Calculated properties

AlN(10-10) fully covered with Al-NH2 and N-H groups (one NH2 per top Al, one H per top N), surface N atom (bonded to H and Al, and to W of the adsorbate; 0.2 Å above the adsorbate-free surface's top heavy atom) beside intact adsorbed WF6, coverage 1.08 × 10¹⁴ cm⁻² by PBEsol ΔSCF on r²SCAN+rVV10 geometries (remark: its lab check passed, but had no case like this; at best metastable, as a reacted form is lower; a bond of the surface opens) -> core-level N 1s binding energy (from the vacuum level of the adsorbate-free surface, calibrated to one measured line) 401.39 eV, core-level N 1s binding-energy shift (relative to the substrate's own line) 0.45 eV
amorphous Ga-Zn mixed oxide with a molar Ga-to-Zn ratio of 1:2, 13 non-hydroxyl O atoms (those within 4 Å of the defect) at interstitial H (charge -1; as a hydroxyl; nearest metals Zn at 2.4 Å, Zn at 2.4 Å, Zn at 2.4 Å, Zn at 2.7 Å and Ga at 2.9 Å) by r2SCAN (remark: not checked against measurements; a learned potential made the glass; it may ionize in a larger cell; metals trap two of the electrons, and in HSE06 such forms are almost never as stable as charge +1; includes a lasting rearrangement of the glass; without the cell's charged background, about 0.2 eV higher per unit of positive charge) -> mean initial-state O 1s binding-energy shift (relative to the same atoms without the defect) -0.01 eV
the reaction SiBr4* → SiBr3* + Br* on Si-terminated Mo3Si(110) precovered with 11.8 Si per nm², 1.35 nm² cell by harmonic transition-state theory on RPBE//rev-vdW-DF2 (remark: the saddle is mainly another motion than the bond's breaking; the reactant is unbound in this method, so this means little) -> log10 of the forward rate constant in s⁻¹ (200 °C) 7.6, log10 of the forward rate constant in s⁻¹ (300 °C) 8.5, log10 of the forward rate constant in s⁻¹ (400 °C) 9.1
zirconium dioxide [P2_1/c, No. 14], monoclinic baddeleyite phase, a < b < c, β = 99°, sheared on the (110) plane in the [00-1] direction, other stresses relaxed to zero by r2SCAN -> true shear stress (at 11.4% shear strain) 7.17 GPa, true shear stress (at 11.8% shear strain) 7.00 GPa, true shear stress (at 12.2% shear strain) 6.26 GPa
gas-phase dissociative ionization e⁻ + Ni(CO)2(NCMe) → Ni(CO)2⁺ + MeCN + 2 e⁻, NCMe: acetonitrile by CCSD(T)//ωB97X-D3(BJ) (remark: not checked against measurements; a large triples correction) -> thermochemical threshold energy at 0 K 8.98 eV
HfO2 on InGaZn4O7 (both amorphous), Ga atom (bonded to 4 O at 1.83 to 1.88 Å; 3.4 Å from the defect's centre; 4.5 Å into the amorphous InGaZn4O7 from the interface) at N on O's site with added H (charge +6; 4.0 Å into the amorphous InGaZn4O7 from the interface) in a stack by HSE06 ΔSCF (remark: atoms' shifts narrowly missed their lab check; one small model of the interface; includes a wider rearrangement of the stack; an unsure alignment; atoms move off their sites) -> core-level Ga 2p binding-energy shift (relative to the mean line inside the amorphous InGaZn4O7 without the defect) 0.20 eV
CH3 adsorbed on Al-terminated RuAl(100) precovered with 1.9 dmbd per nm², 1.61 nm² cell, dmbd: 2,3-dimethylbutadiene by RPBE//rev-vdW-DF2 (remark: the same calculation in rev-vdW-DF2 missed its lab check on clean surfaces) -> adsorption energy (negative if bound) -1.94 eV
(001)Si/Si2N2O structure, Si atom (bonded to 4 N at 1.70 to 1.84 Å; 1.9 Å from the defect's centre; 3.6 Å into the amorphous Si2N2O from the other interface) at an N vacancy (charge +1; 4.6 Å into the amorphous Si2N2O from the interface) in a stack by PBEsol ΔSCF on HSE06 geometries (remark: atoms' shifts narrowly missed their lab check; one small model of the interface; the frozen core made Si's shifts 12% too large in test molecules) -> core-level Si 2p binding-energy shift (relative to the same atom without the defect) 0.34 eV, initial-state part of the Si 2p shift (relative to the same atom without the defect) 0.46 eV, final-state (screening) part of the Si 2p shift (relative to the same atom without the defect) -0.12 eV
gaseous GaH2Br, name: bromodihydridogallium by binary-encounter-Bethe (BEB) theory on G0W0 levels//ωB97X-D3(BJ) (remark: not checked against measurements) -> electron energy at the peak of the ionization cross section 64 eV
m-hafnia, (Ba(Hf)–Ti(Hf)) defect complex, charge -3, spin 1/2, about C1 symmetry, nucleus: Hf with 7 O at 2.01 to 2.26 Å, 3.84 Å from the atom with the most spin by HSE06 (remark: hardly checked against measurements for such a metal; the isotropic part lacks core polarization) -> isotropic ¹⁷⁷Hf hyperfine coupling a 10.0 MHz, axial ¹⁷⁷Hf hyperfine coupling b (A∥ = a + 2b) 0.41 MHz
rutile-phase GeO2 (space group P42/mnm) with 4.17% of the Ge atoms replaced by Ti (1.5×10²¹ cm⁻³), periodically repeated neutral dopants, lattice constants fixed at the undoped r2SCAN values, no SOC by LAK on r²SCAN geometries (remark: not checked against measurements) -> dopant scattering potential for electrons (rms matrix element times cell volume, between states 0.73 Å⁻¹ apart and 1.54 eV from the band edge) 47 eV Å³
a 2-atom Ta cluster on Si(111), with one H on each top Si atom, lowest form found, including any reaction with the surface by rev-vdW-DF2 (remark: the same calculation in r2SCAN+rVV10 missed its lab check; it reacts with the surface, and a lower structure may well be missing) -> binding energy per atom against isolated adatoms (positive if bound) 0.66 eV